Computed values

DD-r²SCAN gives a vanadium-for-silicon substitution adjacent to a scandium-for-silicon substitution in 4H-SiC (P63mc, No. 186) (on the quasi-cubic site of Si and the quasi-cubic site of Si, net spin 1 μB at charge -1 and 2 μB at charge -2) (remark: the pair isn't bound at some charges; such values missed their lab check) a full width at half maximum of the emission band at 0 K for hole capture at charge -2 of 0.43 eV.
r²SCAN ΔSCF on r²SCAN+rVV10 geometries predicts that a surface Hf atom (bonded to 5 F and 2 O, and to N of the adsorbate; 1.1 Å below the adsorbate-free surface's top heavy atom) beside intact adsorbed Zr(NMe2)4 on F-terminated m-HfO2(-111) (18.3 F nm⁻²) (coverage 0.76 per nm²) (remark: its lab check passed, but had no case like this; the surface is metastable, as it has a lower form; its calibration, in a metal, may not carry over; a bond of the surface opens; less sure for a transition metal in a compound) has a Hf 4f7/2 binding energy (referenced to the vacuum level of the adsorbate-free surface, calibrated to one measured line) of 25.10 eV.
harmonic transition-state theory on r²SCAN+rVV10//rev-vdW-DF2 gives the reaction Cu(hfac)(cod)* → Cu(CF3C(O)CC(CF3)O)(cod)* + H* on Al/Cu-terminated η2-CuAl(001) (axes b < c < a) (cod: 1,5-cyclooctadiene, hfac: hexafluoroacetylacetonate) (remark: the same calculation in rev-vdW-DF2 missed its lab check on barriers; it probably has a faster way to split) a log10(k_rev/s⁻¹) at 300 °C, per site at unit coverages of -0.3 and a log10 of the probability of reaction per surface impingement from the gas at 300 °C of 0.0.
rev-vdW-DF2 gives decomposition of adsorbed CHCO to adsorbed CH and adsorbed CO on the Rh(100) surface (remark: not checked against measurements) an energy change of the surface reaction, each species adsorbed on its own of -1.21 eV.